First-principles data

[PBEsol+DMFT] intermetallic W₂Ru (I4/mmm, No. 139): largest local d moment surviving at long times in the paramagnet = 0.174 Bohr magnetons, largest instantaneous d-shell magnetic moment = 1.554 Bohr magnetons, m*/m_band = 1.110
[optPBE-vdW] scandium gold arsenide ScAu₄As₂ (P4₂/mnm, No. 136), lattice fixed to that of ScCu₄As₂: computed E_gap = 0.00 eV
[M11-L] As1 F1 H6 Si1 (R3m, No. 160): computed min. direct gap = 3.722 eV
[LDA+SOC] SnPt2SSe5 (P3m1), +1% biaxial strain in the (0001) plane: computed E_gap = 0.00 eV
[PBEsol] barium magnesium gold silicide BaMgAuSi₂ (I4̄m2, No. 119): softest optical mode frequency at q = 0 (negative if unstable) = 73.77 cm-1
[r²SCAN+rVV10] C16Co2F24Se8 (P-1) (remark: doubtful): cell parameter a = 8.005 Å, lattice parameter c = 9.815 Å
[PET-OMat-S (machine-learned potential)] intermetallic Ba₄Mg₄AlGa₃ (I4mm, No. 107), -0.75% strain applied along the [110] axis: E_strain = 0.213 meV per atom, uniaxial stress σ (positive in tension) = -0.295 GPa
[PET-OMAD-S (machine-learned potential)] AgNaIn2Te4 (Pmm2): V/N = 35.2 A^3/atom
[HSE06] intermetallic LaPdCuCd (R3m, No. 160): density of electronic states g(E) within roughly 0.2 eV on either side of the Fermi level = 0.452 states/eV per atom, ⟨v_F⟩ = 6.346 10⁵ m/s
[PBE0] Ag1 Cd1 Li1 Se4 Si1 (I4̄, No. 82): computed min. direct gap = 2.933 eV
[TASK] H1 I1 S1 Ti1 (R3m, No. 160): average electron effective mass = 1.37 m_e
[PET-OMat-S (machine-learned potential)] Al1 In5 N4 P2 (P3m1, No. 156): ΔE_f = -0.05 eV per atom